Formula & Space group & Case & Method & Result \\
\hline
Zr$_5$Ge$_3$Te & Pc, #7 & no spin & r2SCAN meta-GGA & average volume per atom 20.4 Å³ per atom \\
CsNdSe2 & R-3m & (10-14) surface & r²SCAN+rVV10 & surface energy per unit area 0.42 J m-2 \\
orthorhombic NiGe & Pnma, #62 & (011) face, slab: large & the study of adsorption in BEEF-vdW (on RPBE's structures) & BEEF-vdW ensemble spread of the C* binding energy 0.27 eV; standard deviation σ$_{BEEF}$ of the binding energy of adsorbed CH$_3$ 0.10 eV; standard deviation of E$_{ads}$(C) − E$_{ads}$(CH$_3$) over the BEEF-vdW ensemble 0.24 eV \\
Na5WSbSe2S6 & P2 & - & r2SCAN meta-GGA & theoretical energy band gap 1.91 eV \\